Formula	Symmetry	System	Theory	Remark	Result
Al2O3	-	Pd migration by the interstitial mechanism, corundum, charge +2, unpaired electrons: 2	RPA+ on HSE06's orbitals	If the spin changes on the way, to 0 unpaired electrons, the barrier in r2SCAN could be as low as 2.42 eV; If the spin changes on the way, to 0 unpaired electrons, the barrier in HSE06 could be as low as 2.41 eV; this method missed its lab check	migration barrier (in all three dimensions) 3.18 eV
SiC (silicon carbide)	-	vacancy-assisted diffusion of substitutional arsenic on silicon sites, 4H, -2 charge state, unpaired electrons: 1	r²SCAN	this method missed its lab check	migration barrier (within the (0 0 1) plane) 2.93 eV
HfO2	Pca21	Sn migration by the interstitial mechanism, polar orthorhombic, charge +4	r²SCAN	r2SCAN's barrier changed by +0.41 eV from the smaller supercell to the larger, so it may not be converged in the cell's size	migration barrier (along [0 0 1]) 2.48 eV; upper bound on the migration barrier (within the (0 1 0) plane) 2.68 eV; upper bound on the migration barrier (in all three dimensions) 3.33 eV